Within r2SCAN+D3(BJ), rhombohedral Pt₂AuCu (R3̄m) is found to have an atomic volume of 14.8 Å^3/atom. Within r²SCAN, Y2Ga4ScAlN8 (Amm2) is found to have an atomic volume of 13.1 Å^3/atom. ZrTaTiWC4 (Cm) was studied in HSE, where its atomic volume equals 10.9 Å^3/atom. Within PET-OMat-S (machine-learned potential), hexagonal TaW₂MoN₄ (P6̄m2) is found to have an atomic volume of 10.4 Å^3/atom. Within r²SCAN, Ta4GaTe2Se2S4 (Imm2) is found to have an atomic volume of 23.0 Å^3/atom. Within PBEsol+D3(BJ), Lu2CCl2 (C2/m) is found to have an atomic volume of 18.8 Å^3/atom. Co2Ag3Al3 (Cm) was studied in GGA-PBEsol, where its atomic volume equals 14.0 Å^3/atom. Within SevenNet-l3i5 (machine-learned potential), cubic BaSrTiSnO₆ (F4̄3m) is found to have an atomic volume of 13.5 Å^3/atom.